Simulation summary

With N12, we obtain for the (100) surface plane of monoclinic PtSr<sub>2</sub>Zn [P2<sub>1</sub>/m] (film 5.8 angstroms in thickness) a work function Φ of 2.7 eV.
Calculations on the (11-20) surface of Sc2SeS [R3m] (5.5 Å film) with r2SCAN yield a work function Φ of 3.3 eV.
With r2SCAN, we obtain for the (11-20) surface plane of trigonal Ca<sub>2</sub>CuNi<sub>3</sub>Si<sub>2</sub> [P3m1] (film 4.0 angstroms in thickness) a work function Φ of 3.7 eV.
Calculations on the (11-20) surface plane of hexagonal MgTi<sub>5</sub> [P-6m2] (film 4.4 angstroms in thickness) with HISS yield a work function Φ of 3.2 eV.